Calculated properties

Calculations on intermetallic MoCr₇ (I4/mmm, #139) with HSE03 yield a density of states within about 0.2 eV of the Fermi level of 0.398 states/eV per atom.

With r2SCAN+rVV10, we obtain for the nickel gold silicide NiAu₂Si (I4/mmm, #139) a density of states within about 0.2 eV of the Fermi level of 0.504 states/eV per atom and a mean Fermi velocity of 6.126 10⁵ m/s.

Calculations on intermetallic AgPdIn₂Bi₂ (F222, #22) with r2SCAN yield a density of states within about 0.2 eV of the Fermi level of 0.408 states/eV per atom.

With TM, we obtain for Ta3ZrC4 (P-6m2) a density of states within about 0.2 eV of the Fermi level of 0.437 states/eV per atom.

Calculations on the lead oxide PbO₂ (C2/m, #12) (+3% [010] uniaxial strain) with PBEsol yield a density of states within about 0.2 eV of the Fermi level of 0.184 states/eV per atom, an energy relative to the unstrained cell of 5.734 meV/atom and a uniaxial stress, positive in tension of 4.029 GPa.

With r2SCAN, we obtain for intermetallic W₂Nb (Cmmm, #65) (fixed W₂Re cell) a density of states within about 0.2 eV of the Fermi level of 0.403 states/eV per atom.

Calculations on Au (+0.75% [111] uniaxial strain) with r2SCAN+D4 yield a density of states within about 0.2 eV of the Fermi level of 0.269 states/eV per atom, a mean Fermi velocity of 14.27 10⁵ m/s, a Drude plasma energy (mean over directions) of 9.198 eV, a Drude plasma energy (in the basal plane) of 9.217 eV, a Drude plasma energy (along c) of 9.161 eV and a resistivity times mean free path, ρλ (mean over directions) of 8.427 10⁻¹⁶ Ω m². Experimentally, unstrained Au (Fm-3m) has a plasma energy of 8.6 eV (Drude fit to optical data), a plasma energy of 9.1 eV (Drude model parameter) and a plasma energy of 9.03 eV.

Calculations on intermetallic Nb₃MoCo₂ (Fmm2, #42) with optB88-vdW yield a density of states within about 0.2 eV of the Fermi level of 0.954 states/eV per atom.

Calculations on ordered Sn₀.₈₇₅Si₀.₁₂₅ (R3m, #160) (biaxially strained by +1.5% in the (112̄0) plane, cell otherwise fixed) with r2SCAN+SOC yield a density of states within about 0.2 eV of the Fermi level of 0.051 states/eV per atom.

Calculations on intermetallic LaPd₂Sn₂ (C2/m, #12) with HSE06 yield a density of states within about 0.2 eV of the Fermi level of 0.425 states/eV per atom.

Calculations on the scandium germanide ScGe (Cmcm, #63) with r2SCAN yield a density of states within about 0.2 eV of the Fermi level of 0.470 states/eV per atom and a mean Fermi velocity of 4.764 10⁵ m/s.

Calculations on intermetallic ZrTiZn (I4mm, #107) with HSE06 yield a density of states within about 0.2 eV of the Fermi level of 0.662 states/eV per atom, a mean Fermi velocity of 3.883 10⁵ m/s, a shear modulus (Hill average) of 61.59 GPa, a Young's modulus (Hill average) of 155.9 GPa, an elastic constant C11 of 179.4 GPa and an elastic constant C12 of 59.36 GPa.